Calculated properties

Crystal	Symmetry	Functional	Volume [Å³ per atom]
Co3Rh4Pt	P-6m2	r²SCAN	13.2